Simulation summary

- Pu(SeO3)2 (space group P21/c): HSE theoretical smallest direct band-gap energy E_g,dir 2.79 eV
- Zr6Ir5Cu (space group Immm): r²SCAN reflectance at 450 nm 37 %, reflectance at 550 nm 48 %, reflectance at 633 nm 58 %, reflectance at 650 nm 59 %
- AcLiFr2Cl6 (space group Fm-3m): r2SCAN+rVV10 m*_DOS (electrons) 0.36 m_e, electron effective density of states (Nc) at 300 K 5.3e+18 cm^-3, energy separation to the next conduction band 0.20 eV, effective mass (holes) 2.7 m_e, hole density-of-states effective mass 11 m_e, effective DOS N_v (T = 300 K) 8.7e+20 cm^-3
- ScPS (space group Pnma): r²SCAN ε_1 at 633 nm 15, optical dielectric constant (imaginary part, 633 nm) 8.0
- Fe4O9P2 (space group P21/c): r2SCAN+U magnetization 0.55 T
- RhFe2Ta (space group P4/mmm): r²SCAN Ta 5d projected DOS at the Fermi level (states/eV per Ta atom) 0.31, Fe 3d projected DOS at the Fermi level (states/eV per Fe atom) 0.75, Rh 4d projected DOS at the Fermi level (states/eV per Rh atom) 0.27
- Pb4Zr3TiO12 (space group I4mm): r²SCAN electron occupation of the 3d subshell per titanium atom 2.0, occupied Ti 3d band center relative to the valence band maximum -3.17 eV, electron occupation of the 2p subshell per oxygen atom 4.9, occupied O 2p band center relative to the valence band maximum -2.33 eV
- Ru2MnAs (space group Fm-3m): HSE theoretical band gap 0.00 eV